Calculated properties

compound  symmetry  case  functional  result
triclinic RbGaGe₄Se₁₀  P1̄  -  HSE06 hybrid DFT  calculated smallest direct band-gap energy Eg,dir 2.60 eV; calculated SOC-corrected band gap 2.40 eV
ZrZnPb  P63/mmc  (10-10) surface  r2SCAN meta-GGA  surface energy per unit area 0.60 J/m²
Zr4Ge2Bi  Cmce  (100) surface  r2SCAN meta-GGA  vacuum work function 4.35 eV
trigonal Mg₄SnGe₁₁Se₂₄  P312  anion: Se  r2SCAN+rVV10  hydrolysis reaction energy ΔE for H₂Se generation -0.36 eV per H₂O
rhombohedral AcWN₃  R3c  -  HSE06 hybrid DFT  calculated band gap 1.75 eV
rhombohedral BaCuAl₄Si₂  R3̄m  -  r2SCAN meta-GGA  E_f -0.28 eV per atom
hexagonal La₃CuSnSe₇  P6₃  -  r2SCAN+rVV10  calculated smallest direct band-gap energy Eg,dir 1.61 eV
hexagonal HfPd₂  P6₂22  -  r2SCAN+rVV10  magnetic moment 0.00 μ_B/atom
monoclinic Y₃C₄I₂  C2/m  -  rev-vdW-DF2  mass density 5.05 g/cc; energy above the convex hull of competing phases 39 meV per atom; density of states at the Fermi level 0.23 per eV per atom
LuV2O6  P-1  -  HSE06 hybrid DFT  calculated smallest direct band-gap energy Eg,dir 2.37 eV; mass density 5.86 g/cc
tetragonal BiFeCl₄  P4/nnc  -  r2SCANh  cell volume per atom 29.1 Å3/atom
tetragonal Ta₃W₅Pt  P4/nmm  -  r2SCAN meta-GGA  modulus of rigidity (G) 122 GPa; elastic modulus 318 GPa
Gd3SiON3H2  Cmc21  -  HSE06 hybrid DFT  calculated smallest direct band-gap energy Eg,dir 2.57 eV; calculated SOC-corrected band gap 2.46 eV
CoTaTe2  Pmna  -  r2SCAN+rVV10  magnetic moment 0.00 μ_B/atom
tetragonal TlGa₂AlAs₄  I4̄  -  the study of doping limits (r2SCAN, against HSE06's band edges)  p-type dopability limit above the valence band edge -0.12 eV; n-type Fermi-level pinning position below the conduction band edge -0.47 eV
Ba5ScNb15O23F2  I4mm  -  r2SCAN meta-GGA  B0 163 GPa